Calculated properties

tetragonal rubidium gold hydride Rb3AuH6 (space group I4/mmm) | DFT (r2SCAN) | electron occupation of the 4p subshell per rubidium atom 6.0 | DOS-weighted average of E − E_VBM over occupied Rb 4p states -10.97 eV | electron occupation of the 5d subshell per gold atom 9.4 | DOS-weighted average of E − E_VBM over occupied Au 5d states -4.73 eV | electron occupation of the 1s subshell per hydrogen atom 1.4 | DOS-weighted average of E − E_VBM over occupied H 1s states -2.58 eV
tetragonal CuPuPF (space group P4/nmm) | hybrid DFT (HSE06) | calculated VBM–CBM gap 0.00 eV
hexagonal Hf6Si2B (space group P-62m) | DFT (r2SCAN) | Hf 5d projected DOS at the Fermi level (states/eV per Hf atom) 0.57 | Si 3p projected DOS at the Fermi level (states/eV per Si atom) 0.11 | B 2p projected DOS at the Fermi level (states/eV per B atom) 0.080
monoclinic sodium bismuth indium chloride NaBiIn2Cl6 (space group P21/c) | r2SCAN+rVV10 | electron occupation of the 6s subshell per bismuth atom 2.0 | DOS-weighted average of E − E_VBM over occupied Bi 6s states -9.64 eV | electron occupation of the 6p subshell per bismuth atom 1.8 | electron occupation of the 5s subshell per indium atom 2.0 | DOS-weighted average of E − E_VBM over occupied In 5s states -1.82 eV | electron occupation of the 5p subshell per indium atom 0.7
Ni2Rh4Pt3 (space group C2/m) | DFT (r2SCAN) | spontaneous magnetization 0.52 T | spin polarisation P(EF) -16 %
Ta3MnFe8 (space group R3m) | DFT (r2SCAN) | E_f -0.10 eV per atom
tetragonal lutetium titanium germanide LuTiGe (space group P4/nmm) | DFT (r2SCAN) | E_f -0.78 eV per atom
Co (space group Im-3m) | DFT (r2SCAN) | real dielectric function ε1(633 nm) -1.8 | dielectric loss factor ε″ at 633 nm wavelength 5.6